Computed values

formula & space group & system & functional & result \\
\hline
gadolinium yttrium arsenide GdYAs2 & R-3m & - & PET-OMat-S (machine-learned potential) & elastic constant C44 58.19 GPa; Poisson's ratio (Hill average) 0.240; longitudinal speed of sound in a polycrystal 4.443 km/s; transverse speed of sound in a polycrystal 2.600 km/s; elastic Debye temperature 292.6 K \\
rubidium barium chloride RbBaCl3 & R-3 & - & PET-OMat-S (machine-learned potential) & elastic constant C44 4.97 GPa; Poisson's ratio (Hill average) 0.348; longitudinal speed of sound in a polycrystal 2.718 km/s; transverse speed of sound in a polycrystal 1.311 km/s; elastic Debye temperature 127.2 K \\
lithium zinc scandium oxide LiZn2ScO4 & I-42m & - & MACE-MPA-0 (machine-learned potential) & elastic constant C44 54.36 GPa; Poisson's ratio (Hill average) 0.328 \\
PtBaTeS6 & P312 & - & MACE-MPA-0 (machine-learned potential) & elastic constant C44 10.17 GPa; Poisson's ratio (Hill average) 0.394; longitudinal speed of sound in a polycrystal 3.376 km/s; transverse speed of sound in a polycrystal 1.412 km/s; elastic Debye temperature 157.3 K \\
intermetallic CoNi2Zn & P4/mmm & - & PET-OMat-S (machine-learned potential) & elastic constant C44 110.3 GPa; Poisson's ratio (Hill average) 0.307; longitudinal speed of sound in a polycrystal 5.608 km/s; transverse speed of sound in a polycrystal 2.961 km/s; elastic Debye temperature 437.4 K \\
Cu2AgPTe4 & I-42m & - & r2SCAN & elastic constant C44 29.77 GPa; Poisson's ratio (Hill average) 0.325; longitudinal speed of sound in a polycrystal 3.743 km/s; transverse speed of sound in a polycrystal 1.905 km/s; elastic Debye temperature 211.8 K \\
sodium beryllium lead phosphide Na2BePbP2 & P3m1 & - & SevenNet-l3i5 (machine-learned potential) & elastic constant C44 9.92 GPa; Poisson's ratio (Hill average) 0.291 \\
iron palladium aluminum carbide Fe2PdAlC & P4/mmm & - & PET-OMat-S (machine-learned potential) & elastic constant C44 35.78 GPa; Poisson's ratio (Hill average) 0.319; longitudinal speed of sound in a polycrystal 5.981 km/s; transverse speed of sound in a polycrystal 3.083 km/s; elastic Debye temperature 451.8 K \\
cobalt nickel indium antimonide CoNi2InSb & P3m1 & same cell size and shape as PdNi2InSb & PET-OMat-S (machine-learned potential) & elastic constant C44 41.20 GPa; Poisson's ratio (Hill average) 0.296; longitudinal speed of sound in a polycrystal 4.005 km/s; transverse speed of sound in a polycrystal 2.156 km/s; elastic Debye temperature 279.4 K \\
intermetallic RhCo7 & Fm-3m & - & PBEsol & elastic constant C44 162.8 GPa; largest spin moment on one atom 1.782 μB; magnetocrystalline anisotropy (positive for an easy axis) 0.000 meV/atom; magnetocrystalline anisotropy per volume (positive for an easy axis) 0.000 MJ/m³; orbital moment of the most magnetic element 0.073 μB; Poisson's ratio (Hill average) 0.289 \\
Mg2BO3F & R-3c & - & PET-OMat-S (machine-learned potential) & elastic constant C44 7.03 GPa; Poisson's ratio (Hill average) 0.375 \\
K5HCl4 & R-3m & - & PET-MAD-S 1.6 (machine-learned potential) & elastic constant C44 14.93 GPa; Poisson's ratio (Hill average) 0.240; longitudinal speed of sound in a polycrystal 4.120 km/s; transverse speed of sound in a polycrystal 2.410 km/s; elastic Debye temperature 257.2 K \\